## Ga<sub>5</sub>N<sub>3</sub>As<sub>2</sub> [C2]
HSE06 hybrid DFT results
average distance from Ga to its 2 nearest neighbors: 2.001 angstrom